Calculated properties

| crystal | symmetry | system | functional | remark | result |
|---|---|---|---|---|---|
| Pd | No. 225 | (001) surface, 7.8 Å film | DFT (PBE) | - | density of states within about 0.2 eV of the Fermi level 2.184 states/eV per atom |
| B1 La1 N1 Ni1 | No. 129 | (100) surface, 5.6 Å film | DFT (r2SCAN) | - | density of states within about 0.2 eV of the Fermi level 0.494 states/eV per atom |
| Mo1 W1 | No. 65 | - | DFT (PBE) | - | density of states within about 0.2 eV of the Fermi level 0.533 states/eV per atom; mean Fermi velocity 7.783 10⁵ m/s |
| N2 Zr3 | No. 167 | (0001) surface, 7.9 Å film | DFT (PBE) | doubtful | density of states within about 0.2 eV of the Fermi level 0.579 states/eV per atom |
| TaW6 | Fmmm | (010) surface, 4.5 Å film | DFT (PBEsol) | doubtful | density of states within about 0.2 eV of the Fermi level 1.051 states/eV per atom |
| hexagonal MoP | - | (11-20) surface, 9.6 Å film | DFT (PBE) | - | density of states within about 0.2 eV of the Fermi level 0.894 states/eV per atom |
| α-MoB₂ | No. 191 | - | DFT (PBEsol) | - | density of states within about 0.2 eV of the Fermi level 0.482 states/eV per atom; mean Fermi velocity 6.579 10⁵ m/s |
| Ag | - | slab cut parallel to the (0001) plane, about 10 Å thick | DFT (r2SCAN) | - | density of states within about 0.2 eV of the Fermi level 0.281 states/eV per atom |
| In1 N2 Y1 | No. 123 | (110) surface, 9.6 Å film | vdW-DF-cx | doubtful | density of states within about 0.2 eV of the Fermi level 0.062 states/eV per atom |
| Na3 Sn1 | - | slab cut parallel to the (100) plane, about 10 Å thick | PW91 | - | density of states within about 0.2 eV of the Fermi level 0.585 states/eV per atom |
| Ge2 Pt1 | No. 58 | - | DFT (r2SCAN) | - | density of states within about 0.2 eV of the Fermi level 0.353 states/eV per atom |
| Ti1 W2 | No. 69 | (100) surface, 4.8 Å film | DFT (PBE) | - | density of states within about 0.2 eV of the Fermi level 1.123 states/eV per atom |